First-principles data

| Formula | Symmetry | Theory | Remark | Energy of mixing from CsGaCl3 and CsGaBr3 in the P-1 structure [meV/atom] |
|---|---|---|---|---|
| Cs2Ga2Br3Cl3 | P1 | DFT-LDA | doubtful: it includes the strain energy of another functional's geometry | 1.254 |